Relaxed structures from a DFT study of the ligand transfer Cl* + Sn(acac)2 → acac* + SnCl(acac), which hands acac to a top Cu atom (originally bonded to 3 Cl) on CuCl(110)

They can include metastable forms and reference structures, such as a clean host or a free molecule. Learned potentials proposed many of the starting structures, and made any amorphous part.

A slab (C10Cl40Cu40H14O4Sn), relaxed in r2SCAN+rVV10 with the first 32 atoms held:
109
Lattice="13.0353 0 0 -4.3451 12.2898 0 0 0 27.5" pbc="T T F"
Cl 12.092 0.632 6
Cl 7.573 3.756 6.148
Cl -0.889 9.803 6.06
Cl 0.627 3.82 6.333
Cl 3.107 6.953 6.313
Cl 5.099 0.715 6.448
Cl 9.608 7.147 6.45
Cl 5.309 10.296 6.463
Cu 8.016 5.711 7.099
Cu 1.366 5.764 7.077
Cu 10.294 0.225 7.222
Cu 11.758 2.483 7.181
Cu 5.871 2.699 7.224
Cu 3.611 8.974 7.188
Cu -2.691 9.455 7.328
Cu -1.094 11.67 7.266
Cu 2.145 3.43 7.918
Cu 6.045 8.844 7.964
Cu 6.531 0.424 8.143
Cu -1.965 7.074 8.071
Cl 1.945 0.923 8.221
Cl 4.275 4.064 8.2
Cu 4.342 6.754 8.201
Cu 12.612 0.35 8.257
Cu 8.169 3.28 8.26
Cl 10.572 4.003 8.264
Cu -0.366 9.421 8.283
Cl 8.449 10.142 8.255
Cl 1.986 10.181 8.281
Cl 8.697 0.835 8.622
Cl 6.624 6.789 8.587
Cl 0.17 7.002 8.607
Cu 11.884 2.833 9.703
Cu 5.566 2.896 9.692
Cu 3.238 8.931 9.689
Cu -3.211 9.311 9.85
Cu -1.231 12.213 9.873
Cl 1.017 3.754 10.074
Cl 5.417 9.883 10.143
Cl 5.332 0.693 10.223
Cl 9.838 6.968 10.181
Cl 3.314 6.803 10.324
Cl 11.857 0.648 10.377
Cl 7.598 3.836 10.363
Cl -1.07 9.98 10.391
Cu 1.185 5.981 10.656
Cu 5.29 12.071 10.711
Cu 7.823 6.119 10.837
Cl 4.416 3.81 11.702
Cl 11.047 3.906 11.842
Cl 2.25 9.967 11.893
Cl 2.208 0.85 11.959
Cl 8.65 9.958 11.982
Cu 2.214 3.598 12.142
Cl -0.157 7.072 12.195
Cu 6.292 9.419 12.187
Cl 8.434 0.822 12.295
Cu 8.906 4.005 12.348
Cu 10.533 6.272 12.261
Cl 6.38 6.995 12.345
Cu 1.783 12.209 12.294
Cu 0.126 0.193 12.401
Cu 0.128 9.61 12.518
Cu -0.838 2.499 13.218
Cu 1.481 5.798 13.215
Cu 3.939 9.359 13.197
Cu 5.369 11.567 13.229
Cu 9.734 8.538 13.266
Cu -0.623 11.964 13.27
Cu 8.23 6.284 13.367
Cu 3.94 5.196 13.521
Cu 5.377 3.281 13.779
Cl 11.681 0.53 14.043
Cl 0.893 3.752 13.953
Cl 3.079 7.217 13.969
Cl 5.337 0.996 14.115
Cl 7.589 3.999 14.094
Cl -1.403 10.011 14.071
Cl 10.097 6.762 14.514
Cl 5.709 9.74 14.462
H 1.718 0.75 15.328
Sn 4.435 4.314 15.911
H 7.542 7.752 15.966
C 1.78 0.861 16.418
O 2.818 2.963 16.385
O 5.983 5.708 16.496
H 0.854 1.347 16.728
C 2.946 1.746 16.729
C 5.839 6.906 16.898
H 1.499 7.593 16.854
H -2.481 12.164 16.865
O 3.214 5.565 17.038
C 7.099 7.712 16.964
C 4.09 1.219 17.349
C 3.4 6.81 17.319
C 4.614 7.483 17.268
H 6.934 8.724 17.325
O 5.424 3.199 17.379
H 4.617 8.527 17.546
H 4.085 0.17 17.608
H 7.817 7.196 17.605
H 7.226 1.275 17.7
C 5.226 1.955 17.662
C 2.156 7.53 17.726
H 2.359 8.533 18.094
C 6.369 1.309 18.378
H 1.627 6.95 18.483
H 6.132 0.302 18.712
H 6.661 1.927 19.228

A slab (C10Cl40Cu40H14O4Sn), relaxed in r2SCAN+rVV10 with the first 32 atoms held:
109
Lattice="13.0353 0 0 -4.3451 12.2898 0 0 0 27.5" pbc="T T F"
Cl 12.092 0.632 6
Cl 7.573 3.756 6.148
Cl -0.889 9.803 6.06
Cl 0.627 3.82 6.333
Cl 3.107 6.953 6.313
Cl 5.099 0.715 6.448
Cl 9.608 7.147 6.45
Cl 5.309 10.296 6.463
Cu 8.016 5.711 7.099
Cu 1.366 5.764 7.077
Cu 10.294 0.225 7.222
Cu 11.758 2.483 7.181
Cu 5.871 2.699 7.224
Cu 3.611 8.974 7.188
Cu -2.691 9.455 7.328
Cu -1.094 11.67 7.266
Cu 2.145 3.43 7.918
Cu 6.045 8.844 7.964
Cu 6.531 0.424 8.143
Cu -1.965 7.074 8.071
Cl 1.945 0.923 8.221
Cl 4.275 4.064 8.2
Cu 4.342 6.754 8.201
Cu 12.612 0.35 8.257
Cu 8.169 3.28 8.26
Cl 10.572 4.003 8.264
Cu -0.366 9.421 8.283
Cl 8.449 10.142 8.255
Cl 1.986 10.181 8.281
Cl 8.697 0.835 8.622
Cl 6.624 6.789 8.587
Cl 0.17 7.002 8.607
Cu 11.873 2.834 9.709
Cu 5.572 2.887 9.688
Cu 3.242 8.933 9.687
Cu -3.203 9.328 9.853
Cu -1.223 12.228 9.877
Cl 1.005 3.766 10.067
Cl 5.418 9.888 10.135
Cl 5.343 0.686 10.236
Cl 9.841 6.978 10.179
Cl 3.317 6.804 10.325
Cl 11.855 0.652 10.375
Cl 7.607 3.83 10.37
Cl -1.061 9.99 10.392
Cu 1.183 5.994 10.656
Cu 5.29 12.073 10.715
Cu 7.821 6.117 10.811
Cl 4.412 3.814 11.681
Cl 11.045 3.914 11.861
Cl 2.274 9.939 11.897
Cl 2.203 0.874 11.958
Cl 8.651 9.974 11.974
Cu 2.198 3.622 12.113
Cl -0.153 7.084 12.198
Cu 6.289 9.427 12.179
Cl 8.43 0.816 12.299
Cu 10.558 6.292 12.254
Cl 6.383 7.005 12.319
Cu 1.771 12.164 12.321
Cu 0.126 0.2 12.404
Cu 8.902 4.05 12.363
Cu 0.152 9.704 12.538
Cu -0.82 2.513 13.229
Cu 1.489 5.834 13.206
Cu 3.947 9.297 13.22
Cu 5.342 11.549 13.23
Cu 8.251 6.353 13.329
Cu 9.765 8.569 13.26
Cu -0.638 12.024 13.299
Cu 3.922 5.171 13.511
Cu 5.378 3.255 13.738
Cl 11.671 0.548 14.036
Cl 0.915 3.77 13.961
Cl 3.102 7.19 14.034
Cl 5.368 0.989 14.133
Cl 7.559 4.048 14.097
Cl -1.419 10.041 14.06
Cl 10.1 6.778 14.512
Cl 5.735 9.74 14.454
H 1.197 0.738 15.587
Sn 4.324 4.18 15.868
H 7.366 7.663 15.922
O 3.173 2.393 16.278
O 5.425 5.964 16.459
C 1.387 0.929 16.649
C 2.01 2.283 16.774
H 2.095 0.17 16.984
C 6.572 6.023 17.001
C 7.231 7.366 16.966
O 2.903 5.082 17.09
H 0.448 0.842 17.191
O 5.535 3.279 17.313
C 1.303 3.334 17.382
H 0.68 6.452 17.382
H 6.563 8.105 17.413
C 1.762 4.638 17.497
H 8.195 7.376 17.471
C 7.224 4.937 17.608
H 7.693 1.804 17.708
C 6.688 3.663 17.741
H 0.314 3.12 17.76
H 8.211 5.108 18.013
C 0.905 5.688 18.13
C 7.464 2.588 18.434
H -0.023 5.282 18.526
H 8.387 2.959 18.872
H 1.465 6.181 18.926
H 6.842 2.132 19.206
